Computed values

compound	space group	system	theory	remark	result
gaseous HfMe(OMe)	-	name: methoxo(methyl)hafnium	B2GP-PLYP-D3(BJ)//ωB97X-D3(BJ)	not checked against measurements	vertical ionization energy 6.48 eV; adiabatic ionization energy 6.13 eV; vertical electron affinity 0.15 eV; adiabatic electron affinity 0.26 eV; anion vertical detachment energy 0.33 eV
In-Ga-O in the amorphous phase (In:Ga at. ratio 3:1)	-	108 O atoms, sample 4, generated by quenching, no defect introduced	HSE06 on r2SCAN geometries	such values missed their lab check; a learned potential made the glass	mean size of the quadrupole coupling C_Q of ¹⁷O (over all) 3.82 MHz; mean size of the quadrupole coupling C_Q of ¹⁷O (over the 50 bonded to 3 metals) 5.16 MHz; mean size of the quadrupole coupling C_Q of ¹⁷O (over the 57 bonded to 4 metals) 2.67 MHz
O interstitial in low-density amorphous InGaZnO4 (4.75 g/cm³)	-	at a site where it rests at charge 0 as a peroxide ion, with O bonded to Ga at 1.94 Å, Zn at 2.21 Å, and O bonded to Ga at 2.05 Å, In at 2.21 Å, Fermi level at the conduction band minimum, against ½O2	DD-PBE0	a learned potential made the glass; not checked against measurements, and a related check on crystals missed; a single hole may be bound too weakly; one site in one model; includes a lasting rearrangement of the glass	formation energy (charge -1) -1.11 eV
reaction cyclo[CH(SiI)CHCHCHCH]* → cyclo[CH(Si)CHCHCHCH]* + I* on Si-terminated hexagonal MoSi2(10-11)	-	-	harmonic transition-state theory on r2SCAN+rVV10//rev-vdW-DF2	the same calculation in rev-vdW-DF2 missed its lab check on barriers	log10 of the forward rate constant in s⁻¹ (200 °C) 5.9; log10 of the forward rate constant in s⁻¹ (300 °C) 7.0; log10 of the forward rate constant in s⁻¹ (400 °C) 7.8
an isolated pair of neutral C and Os atoms	-	lowest electronic state found, relative to the separate atoms	scalar-relativistic LDA	not checked against measurements	interaction energy (0.5 Å apart) 687.0 eV; interaction energy (0.6 Å apart) 378.3 eV; interaction energy (0.7 Å apart) 213.2 eV
O_Se defect in a free-standing 1T-HfSe2 monolayer	-	-	HSE06	not checked against measurements	formation energy when neutral (from O2 gas and solid Se) -2.58 eV
pseudomorphic Co film on Ir(110)	-	3 atomic layers thick	r2SCAN+rVV10	two layers have merged into one denser, buckled layer	work function 4.79 eV; shortest distance from the first layer to substrate Ir 2.51 Å; Bader charge per atom of the first layer 0.27 e; magnitude of the top layer's Hirshfeld spin moment per atom 2.05 μB; top layer's d-band centre relative to the Fermi level -1.98 eV
a-Al2O3 slab with 7.2 surface OH per nm²	-	reaction [C4H7O2]* + MoO2Cl2 → Cl* + [C4H7O2]MoO2Cl* at a full inhibitor layer of butanoic acid (bound by nPrCOOH + OH* → C4H7O2* + H2O; 4.5 per nm²), 1.11 nm² of surface per supercell	r2SCAN+rVV10	not checked against measurements; in the adsorbed product the ligand only bridges to the surface; one patch of a glass that a learned potential made; the slab has a lower form	reaction energy (from the separated reactants to the adsorbed products) 0.39 eV
the reaction CH3CH(CH3)O* → CH3C(CH3)O* + H* on Si-terminated C54-TiSi2(111)	-	-	RPBE//rev-vdW-DF2	not checked against measurements	reaction energy (each species adsorbed separately) 0.69 eV
In5RhLa	P4/mmm, no. 123	r2SCAN-relaxed structure	r2SCAN + Boltzmann transport with a constant mean free path	not checked against measurements	transverse orbital magnetoresistance Δρ/ρ (averaged over three axes, with field times mean free path at 100 T nm) 2.6 %; transverse orbital magnetoresistance Δρ/ρ (averaged over three axes, with field times mean free path at 1000 T nm) 45 %; longitudinal orbital magnetoresistance Δρ/ρ (averaged over three axes, with field times mean free path at 100 T nm) 0.88 %; longitudinal orbital magnetoresistance Δρ/ρ (averaged over three axes, with field times mean free path at 1000 T nm) 12 %
La-doped β-Ga2O3 (C2/m, 4.17% of Ga sites substituted, 1.6×10²¹ cm⁻³)	-	neutral impurity under periodic boundary conditions, site surrounded by 6 O, site-symmetry group m (Cs), cell held at the undoped r2SCAN lattice, without spin-orbit coupling	r2SCAN	not checked against measurements	theoretical mean energy of the impurity band in the gap (above the valence band edge) 0.12 eV; theoretical bottom of the impurity band in the gap (above the valence band edge) 0.06 eV; theoretical top of the impurity band in the gap (above the valence band edge) 0.17 eV; filling of the impurity band in the gap 100 %; share on La of the impurity band in the gap 7 %; share on La's neighbors of the impurity band in the gap 53 %
N vacancy near the interface of pseudomorphic Al0.25Ga0.75N on GaN(0001)	-	GaN side of interface 2, the N-face (000-1) of GaN facing Al0.25Ga0.75N, 3.6 Å in, 4 Ga neighbours	TASK	one site in one model; the same calculation in HSE06 missed its lab check	effective correlation energy U (charge +2) -0.19 eV; effective correlation energy U (charge +1) 2.78 eV; effective correlation energy U (charge 0) 0.05 eV
CH3C(a) → CH3(a) + C(a), RhAl(110), Al/Rh termination	-	-	r2SCAN+rVV10//rev-vdW-DF2	the same calculation in rev-vdW-DF2 missed its lab check	activation barrier from the adsorbed reactant 2.00 eV
gas-phase dissociation AlMe(SH) → AlMe + SH	-	-	r2SCAN-D4//ωB97X-D3(BJ)	not checked against measurements	bond dissociation energy at 0 K 2.85 eV
pristine GaAs(110)	-	surface Ga atom (bonded to 3 As, and to Cl of the adsorbate; 0.2 Å below the adsorbate-free surface's top heavy atom) beside reacted SiCl4 (split into Cl3Si (on As) and Cl (on Ga)), at a coverage of 0.74/nm²	r2SCAN+rVV10	other products may be lower	shortest bond length Ga-As 2.42 Å; longest bond length Ga-As 2.57 Å; bond length Ga-Cl (to the adsorbate) 2.18 Å
gas-phase dissociative ionization e⁻ + HfF4(NHMe2) → HfF4 + HNMe2⁺ + 2 e⁻	-	-	B2GP-PLYP-D3(BJ)//ωB97X-D3(BJ)	not checked against measurements	thermochemical threshold energy at 0 K 9.45 eV
wurtzite GaN with Zn on 6.25% of the cation sites and Mo on 2.08% of the cation sites	-	stress-free, one quasi-random Ga44Zn3MoN48 cell, single domain	LDA	not checked against measurements	elastic constant C11 350 GPa; elastic constant C12 137 GPa; elastic constant C13 101 GPa; elastic constant C33 379 GPa; elastic constant C44 90 GPa
silicon carbide	F-43m, no. 216	B on C's site at the intrinsic stacking fault on (111), in the q = -1 charge state	HSE06 on r2SCAN geometries (VASP)	not checked against measurements; uncertain by about 0.01 eV from the potential step across the fault	segregation energy (on the site nearest the fault plane, negative if bound, from the side of the polar fault on which the guest's energy is lower) 0.063 eV; segregation energy (on the lowest site near the fault, negative if bound, from the side of the polar fault on which the guest's energy is lower) -0.039 eV
HCN adsorbate on Ru(0001)	-	-	rev-vdW-DF2	-	zero-point energy change on adsorption 0.04 eV; net Bader charge on the adsorbate -0.84 e; work function change on adsorption (one adsorbate per 1.02 nm²) -0.27 eV; highest harmonic wavenumber of the adsorbate 3009 cm-1
an O vacancy with added NH near the interface of amorphous Al2O3 on amorphous InGaZnO4	-	6.4 Å into the amorphous InGaZnO4 from interface 1	HSE06	one site in one model; the defect moves or rebonds away from this site; a lower structure may be missing; the passivant doesn't stay bonded at the defect; includes a wider rearrangement of the stack; not checked against measurements	passivation reaction energy (negative if exothermic) exchanging atoms with N2 molecules and H2 molecules (Fermi level at mid-gap of amorphous InGaZnO4) 0.60 eV; passivation reaction energy (negative if exothermic) from NH3, releasing H2 (Fermi level at mid-gap of amorphous InGaZnO4) 1.71 eV
gas-phase dissociative ionization e⁻ + MoO2Cl(NMe2) → MoO2Cl + NMe2⁺ + 2 e⁻	-	-	PBE0-D3(BJ)//ωB97X-D3(BJ)	not checked against measurements; a ground state's spin is unsure; the ion is taken intact, though it has a lower isomer	thermochemical threshold energy at 0 K 12.29 eV
low quartz (silica)	-	nearest-neighbor Ge_Si–Ge_Si pair, charge -1, spin 1/2, about C1 symmetry, nucleus: Ge with 4 O at 1.72 to 1.75 Å, part of the defect, 2.87 Å from the atom with the most spin	DD-PBE0 on HSE06 geometries	this charge is never the stable one	quadrupole coupling eQVzz/h of ⁷³Ge 42.5 MHz; net spin on the atom (in its Voronoi cell) 0.020 electrons
shandite-type Pb2Rh3Se2	-	r2SCAN-relaxed structure	PBEsol + Boltzmann transport with a constant mean free path	the same calculation in r2SCAN missed its lab check; the mean Hall coefficient's sign depends on the scattering that is assumed	ordinary weak-field Hall coefficient at 295 K (negative if electron-like) (field along a) -5.60 ×10⁻¹⁰ m³/C; ordinary weak-field Hall coefficient at 295 K (negative if electron-like) (field along c) -0.737 ×10⁻¹⁰ m³/C; ordinary weak-field Hall coefficient at 295 K (negative if electron-like) (averaged over directions) -3.98 ×10⁻¹⁰ m³/C
Si(100)-(2×1), with one H on each dimer atom	-	reaction SiMe3(NMe2) → SiMe3* + NMe2* (opening one of the surface's Si-Si bonds; SiMe3(NMe2) = (dimethylamino)trimethylsilane), 1.18 nm² cell, gas at 10 Pa	transition-state theory on rev-vdW-DF2//r2SCAN+rVV10	this method missed its lab check on sticking probabilities; with estimated vibrations	log10 of the rate constant of the reaction from the adsorbed state in s⁻¹ (250 °C) -9.0
subsurface interstitial O under the ferromagnetic Co(0001) surface	-	2.1 O atoms/nm², most stable site up to 2.15 Å deep	BEEF-vdW on rescaled rev-vdW-DF2 geometries	the same calculation in rev-vdW-DF2 missed its lab check on pure metals	absorption energy (O taken from gaseous H2O minus H2, negative if exothermic) 2.38 eV; energy relative to O on the surface 2.56 eV
gas-phase reaction ZrCpCl3 → ZrCl3 + Cp	-	-	RPBE//PBE0-D3(BJ)	not checked against measurements	reaction enthalpy at 298 K 340.9 kJ/mol
Ga-Zn-O in the amorphous phase (Ga:Zn at. ratio 5:1)	-	Ga atom (bonded to 5 O; 3.96 Å from the defect) at an O vacancy holding one H (charge +1; as H on metal; the missing O was bonded to 2 Ga and 1 Zn; nearest metals Ga at 1.9 Å, Ga at 2.0 Å, Ga at 3.2 Å, Ga at 3.3 Å and Zn at 3.5 Å)	r2SCAN	such values missed their lab check; a learned potential made the glass	quadrupole coupling C_Q of ⁷¹Ga -10.7 MHz; field-gradient asymmetry η 0.37
nickel monosilicide	Pmmn, no. 59	cell chosen so that a < b	TASK	not checked against measurements	ballistic conductance per area (across the (111) plane) 0.525 ×10¹⁵ S/m²; ballistic conductance per area (mean over all planes) 0.537 ×10¹⁵ S/m²
self-trapped holes (a peroxide at charge +2) in amorphous In-Ga-Zn oxide (In:Ga:Zn = 3:2:1)	-	charge +2, as a peroxide ion, with O bonded to Zn at 2.07 Å, In at 2.12 Å, and O bonded to In at 2.09 Å, In at 2.24 Å	r2SCAN	a learned potential made the glass	O-O bond length 1.489 Å; highest harmonic wavenumber of the defect's atoms, with the host held 878 cm-1; mean Bader charge of that O -0.70 e
isolated neutral Zn–Ru diatomic system	-	lowest state found, E(AB) − E(A) − E(B)	scalar-relativistic r2SCAN	not checked against measurements	interaction energy (0.7 Å apart) 589.7 eV; interaction energy (0.8 Å apart) 346.9 eV; interaction energy (0.9 Å apart) 213.3 eV; interaction energy (1 Å apart) 133.7 eV; interaction energy (1.1 Å apart) 84.35 eV; interaction energy (1.2 Å apart) 53.50 eV
m-HfO2(010) with TiN(001) top and bottom electrodes and 3.7 additional O atoms per nm²	-	Ti atom (bonded to 4 N at 1.96 to 2.12 Å and 1 O at 2.09 Å; 3.2 Å from the defect's centre; in the electrode's outer plane) at Al on N's site (2.4 Å into the monoclinic HfO2(010) from the electrode's outer plane) in a stack	PBEsol ΔSCF on r2SCAN geometries	atoms' shifts narrowly missed their lab check; one small model of the interface; includes a wider rearrangement of the stack; atoms move off their sites	core-level Ti 2p3/2 binding energy (from the Fermi level, calibrated to one measured line) 455.61 eV; core-level Ti 2p binding-energy shift (relative to the mean line inside the electrode without the defect) 0.18 eV; initial-state part of the Ti 2p shift (relative to the mean line inside the electrode without the defect) 0.16 eV; final-state (screening) part of the Ti 2p shift (relative to the mean line inside the electrode without the defect) 0.02 eV
gas-phase dissociation BCl(OEt)⁺ → B(OEt) + Cl⁺	-	-	ωB97M-V//ωB97X-D3(BJ)	not checked against measurements	dissociation energy at 0 K 9.76 eV